DFT results

Formula & Symmetry & System & Functional & Remark & Result \\
\hline
Sc4Ag2ZnGa(11-20) slab & R-3m & 7.1 Å thick layer & DFT (r2SCAN) & - & work function 3.90 eV \\
Sc3MnNi2(110) slab & P4/mmm & 4.4 Å thick layer & hybrid DFT (HSE06) & doubtful: it includes the strain energy of another functional's geometry & surface energy 1.32 J/m² \\